Relaxed structures from a DFT study of Be on C's site next to S on C's site in C (Fd-3m)

They can include metastable forms, forms that only their symmetry keeps from distorting, and reference structures, such as a clean host or a free molecule. Many lattices were held, and may come from another functional. Learned potentials proposed many of the starting structures, and made any amorphous part.

A supercell with the defect (1 Be, 214 C and 1 S atoms), relaxed in r2SCAN:
216
Lattice="0 0 10.6793 0 -10.6793 0 10.6793 0 0" pbc="T T T"
Be 2.063 -4.733 0.282
C 0.442 -10.238 0.445
C 4.007 -10.238 0.442
C 7.566 -10.236 0.443
C 2.222 -8.467 0.442
C 5.803 -8.473 0.441
C 9.333 -8.467 0.442
C 4.091 -6.761 0.372
C 0.418 -6.695 0.426
C 7.568 -6.676 0.442
C 5.797 -4.892 0.442
C 9.344 -4.895 0.445
C 4.025 -3.088 0.426
C 7.569 -3.112 0.444
C 2.225 -1.334 0.445
C 5.797 -1.323 0.441
C 9.336 -1.326 0.447
C 0.425 -3.095 0.466
C 3.114 -9.352 1.334
C 6.682 -9.352 1.334
C 10.224 -9.354 1.335
C 1.303 -7.593 1.33
C 4.925 -7.594 1.332
C 8.453 -7.568 1.334
C 6.682 -5.784 1.334
C 10.229 -5.784 1.335
S 3.078 -5.748 1.298
C 4.924 -3.973 1.331
C 8.455 -4.003 1.336
C 3.115 -2.22 1.335
C 6.684 -2.215 1.334
C 10.216 -2.206 1.335
C 1.333 -0.445 1.336
C 4.898 -0.443 1.334
C 8.451 -0.441 1.335
C 1.257 -3.927 1.421
C 2.223 -10.238 2.226
C 5.787 -10.235 2.225
C 9.34 -10.237 2.226
C 0.429 -8.471 2.227
C 4.005 -8.466 2.225
C 7.566 -8.456 2.225
C 5.796 -6.675 2.225
C 9.341 -6.675 2.224
C 0.418 -4.876 2.245
C 7.568 -4.893 2.226
C 2.206 -3.088 2.245
C 5.801 -3.098 2.227
C 9.338 -3.11 2.229
C 0.44 -1.328 2.229
C 4.005 -1.332 2.224
C 7.567 -1.33 2.226
C 2.152 -6.76 2.31
C 4.09 -4.822 2.31
C 1.33 -9.352 3.119
C 4.897 -9.348 3.117
C 8.453 -9.345 3.116
C 3.112 -7.594 3.144
C 6.678 -7.566 3.117
C 10.226 -7.567 3.117
C 1.303 -5.78 3.144
C 4.924 -5.782 3.145
C 8.453 -5.784 3.118
C 3.11 -3.972 3.144
C 6.683 -4 3.119
C 10.213 -4.005 3.135
C 1.335 -2.204 3.135
C 4.897 -2.216 3.117
C 8.453 -2.221 3.118
C 3.114 -0.443 3.118
C 6.675 -0.443 3.116
C 10.231 -0.443 3.118
C 0.441 -10.236 4.009
C 4.005 -10.235 4.006
C 7.564 -10.234 4.005
C 2.221 -8.473 4.022
C 5.785 -8.455 4.005
C 9.341 -8.456 4.006
C 0.428 -6.677 4.021
C 4.005 -6.675 4.016
C 7.565 -6.675 4.006
C 2.222 -4.892 4.017
C 5.803 -4.891 4.022
C 9.333 -4.891 4.017
C 0.44 -3.11 4.013
C 4.008 -3.098 4.021
C 7.567 -3.111 4.009
C 2.222 -1.323 4.017
C 5.787 -1.331 4.006
C 9.344 -1.334 4.007
C 3.114 -9.352 4.902
C 6.675 -9.345 4.895
C 10.232 -9.345 4.896
C 1.33 -7.569 4.903
C 4.897 -7.566 4.898
C 8.453 -7.566 4.895
C 3.114 -5.783 4.902
C 6.682 -5.784 4.902
C 10.224 -5.784 4.904
C 1.331 -4 4.902
C 4.899 -4 4.903
C 8.451 -4.003 4.901
C 3.114 -2.215 4.904
C 6.676 -2.222 4.896
C 10.232 -2.222 4.899
C 1.334 -0.441 4.901
C 4.896 -0.443 4.895
C 8.454 -0.444 4.896
C 2.224 -10.236 5.786
C 5.786 -10.234 5.784
C 9.344 -10.235 5.785
C 0.441 -8.459 5.786
C 4.005 -8.456 5.785
C 7.564 -8.455 5.784
C 2.223 -6.676 5.788
C 5.786 -6.675 5.785
C 9.34 -6.676 5.787
C 0.442 -4.894 5.788
C 4.007 -4.893 5.788
C 7.566 -4.893 5.786
C 2.225 -3.112 5.788
C 5.789 -3.111 5.786
C 9.344 -3.113 5.787
C 0.444 -1.334 5.787
C 4.007 -1.33 5.787
C 7.566 -1.334 5.785
C 1.334 -9.351 6.671
C 4.896 -9.345 6.673
C 8.454 -9.345 6.674
C 3.114 -7.567 6.673
C 6.675 -7.566 6.673
C 10.231 -7.567 6.673
C 1.333 -5.785 6.675
C 4.898 -5.784 6.673
C 8.45 -5.784 6.67
C 3.116 -4.003 6.675
C 6.681 -4.003 6.671
C 10.232 -4.004 6.675
C 1.334 -2.223 6.675
C 4.898 -2.221 6.673
C 8.456 -2.224 6.676
C 3.114 -0.441 6.671
C 6.676 -0.444 6.674
C 10.234 -0.446 6.676
C 0.444 -10.237 7.564
C 4.006 -10.237 7.559
C 7.566 -10.235 7.563
C 2.222 -8.467 7.552
C 5.787 -8.456 7.56
C 9.343 -8.457 7.563
C 0.44 -6.679 7.557
C 4.005 -6.674 7.561
C 7.567 -6.676 7.559
C 2.225 -4.895 7.564
C 5.797 -4.891 7.552
C 9.335 -4.897 7.555
C 0.446 -3.116 7.566
C 4.01 -3.11 7.557
C 7.567 -3.113 7.564
C 2.227 -1.326 7.555
C 5.787 -1.334 7.563
C 9.346 -1.336 7.565
C 3.114 -9.354 8.444
C 1.335 -7.585 8.433
C 4.897 -7.567 8.446
C 3.114 -5.784 8.45
C 6.684 -5.784 8.444
C 10.215 -5.784 8.436
C 4.915 -4.005 8.433
C 3.114 -2.206 8.435
C 6.676 -9.345 8.452
C 10.232 -9.349 8.452
C 8.453 -7.567 8.451
C 1.337 -4.006 8.453
C 8.455 -4.004 8.452
C 6.679 -2.223 8.452
C 10.236 -2.227 8.456
C 1.334 -0.446 8.452
C 4.898 -0.443 8.451
C 8.456 -0.446 8.454
C 2.225 -10.238 9.341
C 5.789 -10.236 9.34
C 9.344 -10.237 9.343
C 0.44 -8.463 9.339
C 4.008 -8.471 9.328
C 7.567 -8.459 9.34
C 2.206 -6.695 9.317
C 5.801 -6.677 9.328
C 9.338 -6.679 9.339
C 0.424 -4.916 9.323
C 4.025 -4.876 9.317
C 7.568 -4.895 9.341
C 2.246 -3.094 9.323
C 5.793 -3.11 9.339
C 9.346 -3.116 9.345
C 0.446 -1.337 9.346
C 4.01 -1.328 9.339
C 7.568 -1.334 9.343
C 1.331 -9.351 10.23
C 4.899 -9.353 10.229
C 8.451 -9.351 10.233
C 3.11 -7.594 10.202
C 6.683 -7.569 10.229
C 10.213 -7.585 10.235
C 1.257 -5.87 10.157
C 4.924 -5.78 10.202
C 8.455 -5.785 10.232
C 6.681 -4 10.23
C 10.233 -4.007 10.236
C 3.201 -3.926 10.157
C 1.337 -2.223 10.236
C 4.915 -2.203 10.234
C 8.455 -2.223 10.234
C 3.116 -0.445 10.232
C 6.681 -0.441 10.233
C 10.232 -0.446 10.234
